Computed values

crystal & symmetry & system & functional & G [GPa] & Young's modulus [GPa] \\
\hline
AsTe3 & R-3m & - & r2SCAN meta-GGA & 12 & 33 \\
Ti3WMo2B4 & Pm & - & r2SCAN meta-GGA & 188 & 454 \\
Th$_{3}$TlC & No. 221 & - & r2SCAN+rVV10 & 54 & 135 \\
Gd$_{5}$Pt$_{2}$Sb & No. 140 & - & r2SCAN meta-GGA & 20 & 55 \\
Ca$_{2}$ZnF$_{6}$ & No. 162 & - & r2SCAN+rVV10 & 34 & 90 \\
P$_{4}$O$_{7}$S & No. 2 & - & r2SCAN meta-GGA & 4 & 10 \\
rhombohedral Ag3 Nd1 Te3 & R$\bar{3}$ & - & r2SCAN+rVV10 & 14 & 38 \\
BaBiO(BO$_{3}$) & No. 62 & - & r2SCAN+rVV10 & 33 & 84 \\
hexagonal Fe6 Sn6 Tm1 & P6/mmm & - & r2SCAN meta-GGA & 65 & 162 \\
Sc5GeTe4 & I4/m & - & DFT (PBEsol) & 37 & 95 \\
Cu2Au5Al & Pbam & - & r2SCAN meta-GGA & 32 & 89 \\
TaBe$_{3}$ & No. 166 & NM calculation & r2SCAN meta-GGA & 151 & 349 \\